Calculated properties

bare W(110), HfCl4 adsorbed on a full inhibitor layer of acetylacetone (enol) (bound by Hacac → C5H7O2* + ½ H2; 2.7 per nm²), less one molecule per cell,, 1.48 nm² cell
functional: transition-state theory on r2SCAN+rVV10
remark: not checked against measurements; with estimated vibrations
Arrhenius E_des for intact molecular desorption at 250 °C: 2.93 eV
log10 of the pre-exponential factor for molecular desorption in s⁻¹ at 250 °C: 18.3
log10 of the rate coefficient for molecular desorption in s⁻¹ at 150 °C: -16.7
log10 of the rate coefficient for molecular desorption in s⁻¹ at 250 °C: -10.0
log10 of the rate coefficient for molecular desorption in s⁻¹ at 350 °C: -5.4

a-Al2O3 with a surface OH coverage of 7.2 per nm², WF6 adsorbed on a full inhibitor layer of acetic acid (bound by AcOH + OH* → C2H3O2* + H2O; 5.4 per nm²), less one molecule per cell,, 1.11 nm² cell
functional: transition-state theory on ωB97M-V//r2SCAN+rVV10
remark: not checked against measurements; one patch of a glass that a learned potential made; the reference layer relaxed to a lower form; the slab has a lower form; with estimated vibrations
Arrhenius E_des for intact molecular desorption at 400 °C: 0.42 eV
log10 of the rate coefficient for molecular desorption in s⁻¹ at 250 °C: 11.4
log10 of the rate coefficient for molecular desorption in s⁻¹ at 400 °C: 12.4
log10 of the rate coefficient for molecular desorption in s⁻¹ at 550 °C: 12.9